Computed values

| Crystal | System | Method | Remark | Infrared intensity per cell for polarization perpendicular to the surface [km/mol] |
|---|---|---|---|---|
| alpha-cristobalite SiO<sub>2</sub> (101) surface carrying 4.9 × 10¹⁴ single silanols/cm² | band of the O-H stretch of hydrogen-bonded OH bonded to Si (the lower in wavenumber of 2 such; one mode per cell) at the reacting site after the step O-H* + Mo(NtBu)2(NMe2)2 → O-Mo(NtBu)2(NMe2)* + HNMe2, cell area 1.6 nm² | rev-vdW-DF2 | not checked against measurements; the product may have lower forms | 370 |
| OH/H-terminated Si(100)-(2×1) (one of each per dimer, all OH on the same side of the dimer row) | band of the Si-O stretch of OH bonded to Si (2 modes per cell) at the reacting site before the step O-H* + HfCl4 → O-HfCl3* + HCl, cell area 1.2 nm² | rev-vdW-DF2 | not checked against measurements | 110 |